Computed values

[DFT-LDA] (11-20)-oriented rhombohedral Sn2Ni2ZrHf surface in R3m, t_film = 4.2 Å: surface formation energy = 2.0 J/m2